| Compound | System | experiment | Functional | Theoretical band gap [eV] |
|---|---|---|---|---|
| tetragonal HfO<sub>2</sub> | +2% biaxial strain in the (110) plane, other dimensions held | unstrained HfO2 (monoclinic, P21/c): band gap = 5.8 eV | WC | 4.48 |